- ZrGa3O6 [P21/c]: r2SCAN meta-GGA crystallographic density Dx 5.76 g/cc, energy above the convex hull of competing phases 35 meV/atom, crystal binding energy relative to isolated atoms 5.61 eV atom⁻¹
- RuZrO4 [I41/amd]: r2SCAN meta-GGA crystallographic density Dx 6.98 g/cc, energy above the convex hull of competing phases 212 meV/atom, crystal binding energy relative to isolated atoms 6.15 eV atom⁻¹
- MnCaGeO5 [C2/c]: r2SCAN meta-GGA crystallographic density Dx 4.52 g/cc, energy above the convex hull of competing phases 9 meV/atom, crystal binding energy relative to isolated atoms 5.27 eV atom⁻¹
- SrAcFeTaO6 [P1]: r2SCAN+U crystallographic density Dx 8.11 g/cc, energy above the convex hull of competing phases 7 meV/atom
- Cu2Hg2SnSe5 [P4/mmm]: r2SCAN+rVV10 crystallographic density Dx 7.48 g/cc, energy above the convex hull of competing phases 156 meV/atom, crystal binding energy relative to isolated atoms 2.83 eV atom⁻¹, N(EF) 0.37 per eV per atom
- Ti3LaO6 [C2/m]: r2SCAN+U crystallographic density Dx 4.63 g/cc, energy above the convex hull of competing phases 74 meV/atom
- Cu3Sb2 [P3]: r2SCAN+rVV10 crystallographic density Dx 7.56 g/cc, energy above the convex hull of competing phases 19 meV/atom, crystal binding energy relative to isolated atoms 3.58 eV atom⁻¹, N(EF) 0.22 per eV per atom
- TiTa2Co9 [P63/mmc], no spin: r2SCAN meta-GGA crystallographic density Dx 11.31 g/cc, crystal binding energy relative to isolated atoms 5.30 eV atom⁻¹, N(EF) 0.746 per eV per atom
- RuIrTeO6 [P21]: r2SCAN+rVV10 crystallographic density Dx 8.08 g/cc, energy above the convex hull of competing phases 34 meV/atom, crystal binding energy relative to isolated atoms 4.85 eV atom⁻¹, N(EF) 0.15 per eV per atom
- La3Hf4N3 [P21/m]: r2SCAN meta-GGA crystallographic density Dx 9.95 g/cc, energy above the convex hull of competing phases 54 meV/atom, crystal binding energy relative to isolated atoms 6.29 eV atom⁻¹, N(EF) 0.52 per eV per atom
- PbFeO4B [Pnma]: r2SCAN+U+rVV10 crystallographic density Dx 6.46 g/cc, energy above the convex hull of competing phases -1 meV/atom
- HfTa2Se4 [Pnnm]: r2SCAN+rVV10 crystallographic density Dx 10.12 g/cc, energy above the convex hull of competing phases 133 meV/atom, crystal binding energy relative to isolated atoms 5.84 eV atom⁻¹, N(EF) 0.24 per eV per atom